Simulation summary

## La3Al2Sn2 in Immm, (100) surface plane, 8.8 Å film
HSE06 results
remark: doubtful: it includes the strain energy of another functional's geometry
specific surface energy: 1.05 J/m^2

## Sr3InAlSi2 in Imm2, (010) surface plane, 4.8 Å film
r²SCAN results
mean nearest-neighbour (NN) spacing: 2.793 Å
height difference between the highest and lowest nuclei in the film: 4.110 Å
shortest nearest-neighbor distance: 2.489 Å